Calculated properties

With DFT-HSE06, we obtain for orthorhombic SrOsO5 (space group Pbcm, orthorhombic) a calculated Eg of 2.6 eV.